According to PBEsol with spin–orbit coupling, Bi2Pd3S2 (space group I213) has a T_c using a Morel–Anderson pseudopotential μ* of 0.10 of 0.36 K and a T_c using a Morel–Anderson pseudopotential μ* of 0.16 of 0.00 K.

According to DFT (r2SCAN), LiPdIn2 (space group Fm-3m) has a T_c using a Morel–Anderson pseudopotential μ* of 0.10 of 0.38 K and a T_c using a Morel–Anderson pseudopotential μ* of 0.16 of 0.00 K.

According to DFT (r2SCAN), molybdenum triboride (space group R-3m) has a T_c using a Morel–Anderson pseudopotential μ* of 0.10 of 0.00 K and a T_c using a Morel–Anderson pseudopotential μ* of 0.16 of 0.00 K.

At the DFT (r2SCAN) level, Heusler AlZrNi2 shows a T_c using a Morel–Anderson pseudopotential μ* of 0.10 of 7.6 K and a T_c using a Morel–Anderson pseudopotential μ* of 0.16 of 5.2 K.

According to DFT (r2SCAN), Zr3C2N (space group P-3m1) has a T_c using a Morel–Anderson pseudopotential μ* of 0.10 of 0.28 K and a T_c using a Morel–Anderson pseudopotential μ* of 0.16 of 0.00 K.

According to PBEsol with spin–orbit coupling, La2IrIn8 (space group P4/mmm) has a T_c using a Morel–Anderson pseudopotential μ* of 0.10 of 0.26 K and a T_c using a Morel–Anderson pseudopotential μ* of 0.16 of 0.00 K.